MACE-MPA-0 (machine-learned potential) gives Sc2GeSiO7 (space group Cm) a G$_{Hill}$ of 59.84 GPa, a modulus of elasticity (Hill average) of 158.2 GPa, a polycrystalline Poisson's ratio ν (Hill average) of 0.322, an aggregate compressional wave velocity V$_{P}$ of 7.852 km s⁻¹, a transverse elastic wave velocity in the polycrystal of 4.022 km s⁻¹ and a Θ$_{D}$ (elastic) of 580.3 K.
DFT (LDA) gives TaTiSi2 (space group Cmmm) (-0.8% biaxial strain in the (010) plane) a density of electronic states g(E) within roughly 0.2 eV on either side of the Fermi level of 0.505 states/eV per atom, a strain energy E$_{s}$ of 2.503 meV per atom and an average in-plane stress (tensile positive) of -3.412 GPa.
PBEsol+D3(BJ) predicts that Ga$_{3}$InSe$_{4}$ (space group Cm) (+1.6% biaxial strain parallel to (100), zero out-of-plane strain) has a computed minimum direct band gap of 0.352 eV.
DFT-PBEsol predicts that Sn$_{3}$Hf$_{4}$ (space group P6/mmm) has a crystal density of 11.85 g/cm^3, a mean NN distance of 2.837 angstrom, a unit-cell edge length a of 5.737 angstrom, a lattice parameter c of 5.263 angstrom and a ⟨d⟩ from the Sn site to its 12 NNs of 3.052 angstrom.
DFT (LDA) predicts that HgBeS2 (space group P3m1) has a computed minimum direct band gap of 0.662 eV.
DFT-PBE predicts that W$_{4}$NbGe$_{3}$Si$_{7}$ (space group Cm) (remark: doubtful: it includes the strain energy of another functional's geometry) has an E$_{f}$ of -0.23 eV/atom.
DFT-PBE predicts that a two-dimensional (2D) nanosheet of TiHfSe$_{2}$Te$_{2}$ has a workfunction of 4.83 eV.
DFT-PBEsol gives Ag$_{10}$YK (space group P6/mmm) (under uniaxial strain of -0.8% in the [1$\bar{1}$00] direction) a cell volume per atom of 20.2 Å³ per atom.